First-principles data

Formula & System & Method & Remark & Result \\
\hline
second intermediate in the aqueous cleavage of the Si-O bond of SiF3-OPO(OH)2 (a cluster model of phosphosilicate glass) by F⁻ & 3 further explicit waters, etchant at 1 mol/L, associative path; at this point: adduct & B3LYP-D4/C-PCM & - & Si–O(leaving group) distance 1.679 angstrom \\
amorphous Ga$_2$O$_3$ & O atom (bonded to 3 Ga; 2.90 Å from the defect) at an O vacancy holding one H (charge -1; as H on metal; the missing O was bonded to 3 Ga; nearest metals Ga at 1.6 Å, Ga at 1.9 Å, Ga at 2.4 Å, Ga at 3.2 Å and Ga at 3.5 Å) & HSE06 on r2SCAN geometries & such values missed their lab check; a learned potential made the glass; metals trap two of the electrons, and in HSE06 such forms are almost never as stable as charge +1 & NQCC C_Q for ¹⁷O 3.89 MHz \\